Simulation summary

| compound | space group | functional | result |
|---|---|---|---|
| Sc₄Ti₂C₄NBr | P-3m1, No. 164 | DFT (r2SCAN) | E_form -1.12 eV/atom |
| ordered MgTe₀.₂₅Se₀.₇₅ | R-3m, No. 166 | r2SCAN+rVV10 | ρ 4.42 g/cm3; decomposition energy (negative if stable) 34 meV atom⁻¹; cohesive energy 3.56 eV/atom |